First-principles data

Crystal & Symmetry & System & Method & Ionization potential [eV] & expt. \\
\hline
Sr$_{9}$Cu$_{2}$Zn$_{4}$O$_{14}$(1 0 0) surface & C2/m & O-terminated, with SrO$_{2}$ beneath, from the bulk band edges & DFT (r2SCAN) & 3.5 & - \\
yttrium oxytungstate(0 1 3) surface & P2/c & terminated by a half layer of O, with O beneath, from the bulk band edges & hybrid DFT (HSE06) & 7.8 & - \\
CoPtF6 & R-3 & (0001) surface, ending in half a plane of Co over 3 F, from the bulk band edges & r2SCAN+U & 9.4 & - \\
barium indium niobate(1 0 0) surface & Fm-3m & O-terminated, with 2 Ba beneath, from the bulk band edges & hybrid DFT (HSE06) & 4.9 & - \\
Sr$_{2}$P$_{4}$O$_{12}$·6H$_{2}$O(0 1 0) surface & P-1 & terminated by 2 H, with H and O beneath, from the bulk band edges & hybrid DFT (HSE06) & 8.0 & - \\
AgPdAuF6 & P42nm & (100) surface, ending in F over 2 F, from the bulk band edges & hybrid DFT (HSE06) & 8.0 & - \\
AlGeP(10-11) surface & P3m1 & Ge-terminated, with Al beneath, from the bulk band edges & hybrid DFT (HSE06) & 5.0 & - \\
Al$_{2}$Si$_{2}$O$_{7}$(1 1 0) surface & C2/c & terminated by O (out of SiO), with Si (out of SiO) and O beneath, from the bulk band edges & DFT (r2SCAN) & 8.3 & - \\
Zn$_{3}$InGaO$_{6}$(11-20) surface & R3m & Zn$_{3}$InGaO$_{6}$-terminated, with Zn$_{3}$InGaO$_{6}$ beneath, from the bulk band edges & DFT (r2SCAN) & 6.0 & - \\
molybdic oxide-II(0 0 1) surface & P2$_{1}$/m & O-terminated, with Mo beneath, from the bulk band edges & r2SCAN+rVV10 & 8.9 & MoO3 (Pnma): ionisation energy = 9.5 eV \\
SrLa2O4 & Fd-3m & (110) surface, ending in half a plane of La over O, from the bulk band edges & DFT (r2SCAN) & 4.2 & - \\
Sr$_{2}$YAlS$_{5}$(1 0 0) surface & Cmc2$_{1}$ & Sr$_{2}$YAlS$_{5}$-terminated, with Sr$_{2}$YAlS$_{5}$ beneath, from the bulk band edges & DFT (r2SCAN) & 5.4 & - \\
zincochromite (zinc chromite) & - & (3 1 1) slab, terminated by a half layer of Cr, with 3 O beneath, from the bulk band edges & r2SCAN+U & 5.9 & - \\
ZrCoBi(1 1 0) surface & F-43m & ZrCoBi-terminated, with ZrCoBi beneath, from the bulk band edges & DFT (r2SCAN) & 4.2 & - \\
SrCaSn(1 0 1) surface & Pnma & SrSn-terminated, with Sr beneath, from the bulk band edges & hybrid DFT (HSE06) & 3.1 & - \\
Sr$_{2}$IrO$_{5}$(0 0 1) surface & Pnma & SrO-terminated, with 2 O beneath, from the bulk band edges & hybrid DFT (HSE06) & 4.7 & - \\